{"compound": "ordered Zr₀.₅Ti₀.₅O₂", "space_group": "Pmn2₁", "system": "under biaxial strain of -1% in the (001) plane", "method": "DFT-PBEsol", "cell volume per atom [Å3/atom]": 18.7}